Crystal & System & Theory & Remark & Gas-phase electronic part of the Gibbs energy barrier at 25 °C [kJ/mol] & Continuum solvation part of the Gibbs energy barrier at 25 °C [kJ/mol] & Zero-point part of the Gibbs energy barrier at 25 °C [kJ/mol] & Thermal enthalpy part of the Gibbs energy barrier at 25 °C [kJ/mol] & Entropic (-TΔS) part of the Gibbs energy barrier at 25 °C [kJ/mol] \\
\hline
the aqueous oxidation of the Si-Ge bond of Si(GeH3)3-GeH3 (a cluster model of SiGe) by HO2⁻ & 3 further explicit waters, etchant at 1 mol/L, multistep oxidation & ωB97M-V/SMD//B3LYP-D4 & this method missed its lab check; ωB97M-V's barriers for Ge and SiGe are far above those from measured etch rates & -65.4 & 87.2 & -1.4 & 4.6 & 46.1 \\